Relaxed structures from a DFT study of an ordered alloy with Te on 1 of 16 Si sites in Si (Fd-3m); neutral Si15Te cell of symmetry R3m, in tension along [111]

They can include metastable forms, forms that only their symmetry keeps from distorting, and reference structures, such as a clean host or a free molecule. Many lattices were held, and may come from another functional.

The crystal with its guest (Si15Te), relaxed in r2SCAN with its tensile strain held at 1% and its other strains free:
{"group": "R3m", "cell": {"a": 7.711, "c": 19.461}, "sites": [["Si", "3a", 0, 0, 0.3791], ["Si", "3a", 0, 0, 0.5028], ["Si", "3a", 0, 0, 0.8204], ["Si", "9b", 0.0009, 0.5004, 0.0035], ["Si", "9b", 0.0185, 0.5092, 0.383], ["Si", "9b", 0.168, 0.336, 0.2136], ["Si", "9b", 0.1723, 0.3445, 0.8364], ["Te", "3a", 0, 0, 0.988]]}

The crystal with its guest (Si15Te), relaxed in r2SCAN with its tensile strain held at 2.5% and its other strains free:
{"group": "R3m", "cell": {"a": 7.688, "c": 19.75}, "sites": [["Si", "3a", 0, 0, 0.1805], ["Si", "3a", 0, 0, 0.4973], ["Si", "3a", 0, 0, 0.6204], ["Si", "9b", 0.0027, 0.5013, 0.1192], ["Si", "9b", 0.012, 0.506, 0.4975], ["Si", "9b", 0.167, 0.3341, 0.3299], ["Si", "9b", 0.1755, 0.3511, 0.9499], ["Te", "3a", 0, 0, 0.0122]]}

The crystal with its guest (Si15Te), relaxed in r2SCAN with its tensile strain held at 5% and its other strains free:
{"group": "R3m", "cell": {"a": 7.652, "c": 20.231}, "sites": [["Si", "3a", 0, 0, 0.1822], ["Si", "3a", 0, 0, 0.4974], ["Si", "3a", 0, 0, 0.6199], ["Si", "9b", 0.0027, 0.5013, 0.1186], ["Si", "9b", 0.0133, 0.5066, 0.4982], ["Si", "9b", 0.1669, 0.3338, 0.33], ["Si", "9b", 0.1751, 0.3502, 0.9492], ["Te", "3a", 0, 0, 0.0122]]}

The crystal with its guest (Si15Te), relaxed in r2SCAN with its tensile strain held at 7.5% and its other strains free:
{"group": "R3m", "cell": {"a": 7.624, "c": 20.713}, "sites": [["Si", "3a", 0, 0, 0.1828], ["Si", "3a", 0, 0, 0.4975], ["Si", "3a", 0, 0, 0.6197], ["Si", "9b", 0.0026, 0.5013, 0.1184], ["Si", "9b", 0.0145, 0.5073, 0.4991], ["Si", "9b", 0.1668, 0.3336, 0.3301], ["Si", "9b", 0.1751, 0.3501, 0.9487], ["Te", "3a", 0, 0, 0.0114]]}

The crystal with its guest (Si15Te), relaxed in r2SCAN with its tensile strain held at 10% and its other strains free:
{"group": "R3m", "cell": {"a": 7.604, "c": 21.195}, "sites": [["Si", "3a", 0, 0, 0.1835], ["Si", "3a", 0, 0, 0.4974], ["Si", "3a", 0, 0, 0.6197], ["Si", "9b", 0.0025, 0.5012, 0.1185], ["Si", "9b", 0.0157, 0.5078, 0.4998], ["Si", "9b", 0.1668, 0.3336, 0.3298], ["Si", "9b", 0.1751, 0.3501, 0.9483], ["Te", "3a", 0, 0, 0.0102]]}

The crystal with its guest (Si15Te), relaxed in r2SCAN with its tensile strain held at 12.5% and its other strains free:
{"group": "R3m", "cell": {"a": 7.589, "c": 21.677}, "sites": [["Si", "3a", 0, 0, 0.3802], ["Si", "3a", 0, 0, 0.5026], ["Si", "3a", 0, 0, 0.8159], ["Si", "9b", 0.0002, 0.5001, 0.0039], ["Si", "9b", 0.0171, 0.5086, 0.3855], ["Si", "9b", 0.1678, 0.3357, 0.2144], ["Si", "9b", 0.175, 0.35, 0.8328], ["Te", "3a", 0, 0, 0.9917]]}

The crystal with its guest (Si15Te), relaxed in r2SCAN with its tensile strain held at 17.5% and its other strains free:
{"group": "R3m", "cell": {"a": 7.586, "c": 22.64}, "sites": [["Si", "3a", 0, 0, 0.179], ["Si", "3a", 0, 0, 0.4999], ["Si", "3a", 0, 0, 0.6179], ["Si", "9b", 0.0025, 0.5013, 0.1238], ["Si", "9b", 0.0183, 0.5091, 0.5035], ["Si", "9b", 0.1671, 0.3343, 0.3261], ["Si", "9b", 0.1754, 0.3508, 0.9465], ["Te", "3a", 0, 0, 0.0035]]}

The crystal with its guest (Si15Te), relaxed in r2SCAN with its tensile strain held at 16.25% and its other strains free:
{"group": "R3m", "cell": {"a": 7.58, "c": 22.399}, "sites": [["Si", "3a", 0, 0, 0.1835], ["Si", "3a", 0, 0, 0.4983], ["Si", "3a", 0, 0, 0.6192], ["Si", "9b", 0.0022, 0.5011, 0.1215], ["Si", "9b", 0.0178, 0.5089, 0.5022], ["Si", "9b", 0.1667, 0.3334, 0.3276], ["Si", "9b", 0.1755, 0.3511, 0.9468], ["Te", "3a", 0, 0, 0.0048]]}

The crystal with its guest (Si15Te), relaxed in r2SCAN with its tensile strain held at 17.19% and its other strains free:
{"group": "R3m", "cell": {"a": 7.583, "c": 22.58}, "sites": [["Si", "3a", 0, 0, 0.1817], ["Si", "3a", 0, 0, 0.4992], ["Si", "3a", 0, 0, 0.6182], ["Si", "9b", 0.0024, 0.5012, 0.1231], ["Si", "9b", 0.018, 0.509, 0.5029], ["Si", "9b", 0.167, 0.3339, 0.3265], ["Si", "9b", 0.1754, 0.3508, 0.9465], ["Te", "3a", 0, 0, 0.0038]]}

The crystal with its guest (Si15Te), relaxed in r2SCAN with its tensile strain held at 16.88% and its other strains free:
{"group": "R3m", "cell": {"a": 7.582, "c": 22.521}, "sites": [["Si", "3a", 0, 0, 0.1822], ["Si", "3a", 0, 0, 0.4987], ["Si", "3a", 0, 0, 0.6188], ["Si", "9b", 0.0023, 0.5011, 0.1224], ["Si", "9b", 0.018, 0.509, 0.5027], ["Si", "9b", 0.1668, 0.3337, 0.327], ["Si", "9b", 0.1755, 0.351, 0.9466], ["Te", "3a", 0, 0, 0.0041]]}

The crystal with its guest (Si15Te), relaxed in r2SCAN with its tensile strain held at 15% and its other strains free:
{"group": "R3m", "cell": {"a": 7.58, "c": 22.158}, "sites": [["Si", "3a", 0, 0, 0.184], ["Si", "3a", 0, 0, 0.4977], ["Si", "3a", 0, 0, 0.6196], ["Si", "9b", 0.0022, 0.5011, 0.1204], ["Si", "9b", 0.0174, 0.5087, 0.5015], ["Si", "9b", 0.1667, 0.3333, 0.3285], ["Si", "9b", 0.1754, 0.3508, 0.9472], ["Te", "3a", 0, 0, 0.0061]]}

The crystal with its guest (Si15Te), relaxed in PBEsol with its tensile strain held at 1% and its other strains free:
{"group": "R3m", "cell": {"a": 7.688, "c": 19.394}, "sites": [["Si", "3a", 0, 0, 0.3792], ["Si", "3a", 0, 0, 0.5026], ["Si", "3a", 0, 0, 0.818], ["Si", "9b", 0.0002, 0.5001, 0.0041], ["Si", "9b", 0.0143, 0.5071, 0.383], ["Si", "9b", 0.1686, 0.3372, 0.2144], ["Si", "9b", 0.1727, 0.3455, 0.8372], ["Te", "3a", 0, 0, 0.9841]]}

The crystal with its guest (Si15Te), relaxed in PBEsol with its tensile strain held at 2.5% and its other strains free:
{"group": "R3m", "cell": {"a": 7.66, "c": 19.682}, "sites": [["Si", "3a", 0, 0, 0.3797], ["Si", "3a", 0, 0, 0.5024], ["Si", "3a", 0, 0, 0.8174], ["Si", "9b", 0.0001, 0.5, 0.0039], ["Si", "9b", 0.0138, 0.5069, 0.3834], ["Si", "9b", 0.1686, 0.3372, 0.2149], ["Si", "9b", 0.1732, 0.3465, 0.8366], ["Te", "3a", 0, 0, 0.984]]}

The crystal with its guest (Si15Te), relaxed in PBEsol with its tensile strain held at 5% and its other strains free:
{"group": "R3m", "cell": {"a": 7.62, "c": 20.162}, "sites": [["Si", "3a", 0, 0, 0.1837], ["Si", "3a", 0, 0, 0.4978], ["Si", "3a", 0, 0, 0.6198], ["Si", "9b", 0.0002, 0.5001, 0.9963], ["Si", "9b", 0.004, 0.502, 0.1178], ["Si", "9b", 0.0147, 0.5074, 0.4976], ["Si", "9b", 0.1733, 0.3465, 0.9492], ["Te", "3a", 0, 0, 0.0158]]}

The crystal with its guest (Si15Te), relaxed in PBEsol with its tensile strain held at 7.5% and its other strains free:
{"group": "R3m", "cell": {"a": 7.588, "c": 20.642}, "sites": [["Si", "3a", 0, 0, 0.1842], ["Si", "3a", 0, 0, 0.498], ["Si", "3a", 0, 0, 0.6195], ["Si", "9b", 0.0003, 0.5001, 0.9966], ["Si", "9b", 0.0041, 0.502, 0.1175], ["Si", "9b", 0.0163, 0.5081, 0.4985], ["Si", "9b", 0.1734, 0.3468, 0.9486], ["Te", "3a", 0, 0, 0.0147]]}

The crystal with its guest (Si15Te), relaxed in PBEsol with its tensile strain held at 10% and its other strains free:
{"group": "R3m", "cell": {"a": 7.563, "c": 21.122}, "sites": [["Si", "3a", 0, 0, 0.3806], ["Si", "3a", 0, 0, 0.5019], ["Si", "3a", 0, 0, 0.8153], ["Si", "9b", 0.0143, 0.5071, 0.3852], ["Si", "9b", 0.1668, 0.3335, 0.3366], ["Si", "9b", 0.1687, 0.3374, 0.2159], ["Si", "9b", 0.1756, 0.3511, 0.834], ["Te", "3a", 0, 0, 0.9869]]}

The crystal with its guest (Si15Te), relaxed in PBEsol with its tensile strain held at 12.5% and its other strains free:
{"group": "R3m", "cell": {"a": 7.543, "c": 21.602}, "sites": [["Si", "3a", 0, 0, 0.1855], ["Si", "3a", 0, 0, 0.4982], ["Si", "3a", 0, 0, 0.6195], ["Si", "9b", 0.0002, 0.5001, 0.9966], ["Si", "9b", 0.0038, 0.5019, 0.1177], ["Si", "9b", 0.0191, 0.5095, 0.5], ["Si", "9b", 0.1743, 0.3486, 0.9476], ["Te", "3a", 0, 0, 0.0108]]}

The crystal with its guest (Si15Te), relaxed in PBEsol with its tensile strain held at 15% and its other strains free:
{"group": "R3m", "cell": {"a": 7.526, "c": 22.082}, "sites": [["Si", "3a", 0, 0, 0.3802], ["Si", "3a", 0, 0, 0.5018], ["Si", "3a", 0, 0, 0.8133], ["Si", "9b", 0.0166, 0.5083, 0.3864], ["Si", "9b", 0.1668, 0.3337, 0.3369], ["Si", "9b", 0.1686, 0.3371, 0.2149], ["Si", "9b", 0.1767, 0.3535, 0.8327], ["Te", "3a", 0, 0, 0.9919]]}

The crystal with its guest (Si15Te), relaxed in PBEsol with its tensile strain held at 17.5% and its other strains free:
{"group": "R3m", "cell": {"a": 7.519, "c": 22.562}, "sites": [["Si", "3a", 0, 0, 0.3804], ["Si", "3a", 0, 0, 0.5007], ["Si", "3a", 0, 0, 0.8148], ["Si", "9b", 0.0175, 0.5088, 0.387], ["Si", "9b", 0.1669, 0.3338, 0.3382], ["Si", "9b", 0.1687, 0.3374, 0.2131], ["Si", "9b", 0.1773, 0.3546, 0.8313], ["Te", "3a", 0, 0, 0.995]]}

The crystal with its guest (Si15Te), relaxed in PBEsol with its tensile strain held at 20% and its other strains free:
{"group": "R3m", "cell": {"a": 7.554, "c": 23.042}, "sites": [["Si", "3a", 0, 0, 0.3821], ["Si", "3a", 0, 0, 0.4963], ["Si", "3a", 0, 0, 0.8478], ["Si", "9b", 0.002, 0.501, 0.0067], ["Si", "9b", 0.0205, 0.5103, 0.3859], ["Si", "9b", 0.1683, 0.3366, 0.2049], ["Si", "9b", 0.1734, 0.3468, 0.828], ["Te", "3a", 0, 0, 0.9973]]}

The crystal with its guest (Si15Te), relaxed in PBEsol with its tensile strain held at 18.75% and its other strains free:
{"group": "R3m", "cell": {"a": 7.525, "c": 22.802}, "sites": [["Si", "3a", 0, 0, 0.1829], ["Si", "3a", 0, 0, 0.5004], ["Si", "3a", 0, 0, 0.6184], ["Si", "9b", 0.0042, 0.5021, 0.122], ["Si", "9b", 0.0218, 0.5109, 0.5031], ["Si", "9b", 0.1669, 0.3337, 0.3272], ["Si", "9b", 0.1757, 0.3513, 0.946], ["Te", "3a", 0, 0, 0.0033]]}

The crystal with its guest (Si15Te), relaxed in PBEsol with its tensile strain held at 16.43% and its other strains free:
{"group": "R3m", "cell": {"a": 7.521, "c": 22.357}, "sites": [["Si", "3a", 0, 0, 0.3804], ["Si", "3a", 0, 0, 0.5012], ["Si", "3a", 0, 0, 0.814], ["Si", "9b", 0.0171, 0.5086, 0.3868], ["Si", "9b", 0.1669, 0.3338, 0.3377], ["Si", "9b", 0.1686, 0.3373, 0.2139], ["Si", "9b", 0.1771, 0.3541, 0.8319], ["Te", "3a", 0, 0, 0.9937]]}

The crystal with its guest (Si15Te), relaxed in RPBE with its tensile strain held at 1% and its other strains free:
{"group": "R3m", "cell": {"a": 7.801, "c": 19.637}, "sites": [["Si", "3a", 0, 0, 0.18], ["Si", "3a", 0, 0, 0.4971], ["Si", "3a", 0, 0, 0.6208], ["Si", "9b", 0.0025, 0.5012, 0.1198], ["Si", "9b", 0.0108, 0.5054, 0.4967], ["Si", "9b", 0.1671, 0.3342, 0.3297], ["Si", "9b", 0.176, 0.3519, 0.9504], ["Te", "3a", 0, 0, 0.0123]]}

The crystal with its guest (Si15Te), relaxed in RPBE with its tensile strain held at 2.5% and its other strains free:
{"group": "R3m", "cell": {"a": 7.778, "c": 19.928}, "sites": [["Si", "3a", 0, 0, 0.1807], ["Si", "3a", 0, 0, 0.4972], ["Si", "3a", 0, 0, 0.6204], ["Si", "9b", 0.0025, 0.5013, 0.1194], ["Si", "9b", 0.0115, 0.5058, 0.4973], ["Si", "9b", 0.167, 0.3341, 0.3298], ["Si", "9b", 0.1758, 0.3515, 0.95], ["Te", "3a", 0, 0, 0.0122]]}

The crystal with its guest (Si15Te), relaxed in RPBE with its tensile strain held at 5% and its other strains free:
{"group": "R3m", "cell": {"a": 7.745, "c": 20.414}, "sites": [["Si", "3a", 0, 0, 0.1822], ["Si", "3a", 0, 0, 0.4973], ["Si", "3a", 0, 0, 0.6199], ["Si", "9b", 0.0025, 0.5013, 0.1189], ["Si", "9b", 0.0127, 0.5064, 0.4981], ["Si", "9b", 0.167, 0.3339, 0.3299], ["Si", "9b", 0.1754, 0.3509, 0.9493], ["Te", "3a", 0, 0, 0.0118]]}

The crystal with its guest (Si15Te), relaxed in RPBE with its tensile strain held at 7.5% and its other strains free:
{"group": "R3m", "cell": {"a": 7.719, "c": 20.9}, "sites": [["Si", "3a", 0, 0, 0.183], ["Si", "3a", 0, 0, 0.4974], ["Si", "3a", 0, 0, 0.6197], ["Si", "9b", 0.0024, 0.5012, 0.1187], ["Si", "9b", 0.0139, 0.5069, 0.4989], ["Si", "9b", 0.1669, 0.3338, 0.33], ["Si", "9b", 0.1755, 0.351, 0.9487], ["Te", "3a", 0, 0, 0.0108]]}

The crystal with its guest (Si15Te), relaxed in RPBE with its tensile strain held at 10% and its other strains free:
{"group": "R3m", "cell": {"a": 7.701, "c": 21.387}, "sites": [["Si", "3a", 0, 0, 0.1836], ["Si", "3a", 0, 0, 0.4974], ["Si", "3a", 0, 0, 0.6197], ["Si", "9b", 0.0023, 0.5011, 0.1189], ["Si", "9b", 0.015, 0.5075, 0.4997], ["Si", "9b", 0.1669, 0.3338, 0.3299], ["Si", "9b", 0.1758, 0.3516, 0.9482], ["Te", "3a", 0, 0, 0.009]]}

The crystal with its guest (Si15Te), relaxed in RPBE with its tensile strain held at 12.5% and its other strains free:
{"group": "R3m", "cell": {"a": 7.687, "c": 21.873}, "sites": [["Si", "3a", 0, 0, 0.184], ["Si", "3a", 0, 0, 0.4975], ["Si", "3a", 0, 0, 0.6199], ["Si", "9b", 0.0021, 0.501, 0.1195], ["Si", "9b", 0.0161, 0.508, 0.5005], ["Si", "9b", 0.1669, 0.3339, 0.3295], ["Si", "9b", 0.1762, 0.3523, 0.9478], ["Te", "3a", 0, 0, 0.0067]]}

The crystal with its guest (Si15Te), relaxed in RPBE with its tensile strain held at 17.5% and its other strains free:
{"group": "R3m", "cell": {"a": 7.689, "c": 22.845}, "sites": [["Si", "3a", 0, 0, 0.1793], ["Si", "3a", 0, 0, 0.5008], ["Si", "3a", 0, 0, 0.6171], ["Si", "9b", 0.0027, 0.5013, 0.1251], ["Si", "9b", 0.0178, 0.5089, 0.5039], ["Si", "9b", 0.1675, 0.335, 0.3256], ["Si", "9b", 0.1768, 0.3537, 0.9461], ["Te", "3a", 0, 0, 0.0007]]}

The crystal with its guest (Si15Te), relaxed in RPBE with its tensile strain held at 16.25% and its other strains free:
{"group": "R3m", "cell": {"a": 7.681, "c": 22.602}, "sites": [["Si", "3a", 0, 0, 0.1827], ["Si", "3a", 0, 0, 0.4991], ["Si", "3a", 0, 0, 0.6186], ["Si", "9b", 0.0022, 0.5011, 0.1226], ["Si", "9b", 0.0173, 0.5087, 0.5026], ["Si", "9b", 0.167, 0.334, 0.3273], ["Si", "9b", 0.1766, 0.3532, 0.9466], ["Te", "3a", 0, 0, 0.0025]]}

The crystal with its guest (Si15Te), relaxed in RPBE with its tensile strain held at 15% and its other strains free:
{"group": "R3m", "cell": {"a": 7.681, "c": 22.359}, "sites": [["Si", "3a", 0, 0, 0.3809], ["Si", "3a", 0, 0, 0.5016], ["Si", "3a", 0, 0, 0.8167], ["Si", "9b", 0.0008, 0.5004, 0.0051], ["Si", "9b", 0.0196, 0.5098, 0.3863], ["Si", "9b", 0.1677, 0.3355, 0.212], ["Si", "9b", 0.1751, 0.3502, 0.8316], ["Te", "3a", 0, 0, 0.9959]]}
